{"compound": "InGaZnO4 (amorphous, low density, 5.53 g/cm³)", "system": "O atom (bonded to 4 Zn at 1.87 to 2.02 Å), pristine, quenched model 5", "method": "HSE06 on r²SCAN geometries", "remark": "such values missed their lab check; a learned potential made the glass", "¹⁷O quadrupole coupling constant (C_Q) [MHz]": 2.18}
{"compound": "amorphous In-Ga oxide (In:Ga = 2:1)", "system": "O atom (bonded to 4 In; 2.34 Å from the defect) at interstitial H (charge -1; as a hydroxyl; nearest metals Ga at 2.4 Å, In at 2.6 Å, In at 2.6 Å, Ga at 2.8 Å and In at 2.9 Å)", "method": "r2SCAN meta-GGA", "remark": "such values missed their lab check; a learned potential made the glass; metals trap two of the electrons, and in HSE06 such forms are almost never as stable as charge +1", "¹⁷O quadrupole coupling constant (C_Q) [MHz]": 1.92, "asymmetry parameter η of the electric field gradient tensor": 0.48}
{"compound": "amorphous 4:2:3 indium-gallium-zinc oxide", "system": "O atom (bonded to 2 In and 2 Zn; 3.14 Å from the defect) at an O vacancy holding one H (charge +1; as H on metal; the missing O was bonded to 3 In and 1 Zn; nearest metals In at 1.9 Å, Zn at 2.0 Å, In at 2.5 Å, In at 3.1 Å and Zn at 3.5 Å)", "method": "HSE06 on r²SCAN geometries", "remark": "such values missed their lab check; a learned potential made the glass", "¹⁷O quadrupole coupling constant (C_Q) [MHz]": 2.92}
{"compound": "amorphous 1:3:2 indium-gallium-zinc oxide", "system": "O atom (bonded to 2 Ga and 1 Zn; 2.68 Å from the defect) at an O vacancy holding one H (charge +1; as H on metal; the missing O was bonded to 1 In and 2 Ga; nearest metals Ga at 1.9 Å, Ga at 1.9 Å, In at 2.7 Å, Zn at 3.4 Å and In at 3.5 Å)", "method": "r2SCAN meta-GGA", "remark": "such values missed their lab check; a learned potential made the glass", "¹⁷O quadrupole coupling constant (C_Q) [MHz]": 4.41, "asymmetry parameter η of the electric field gradient tensor": 0.78}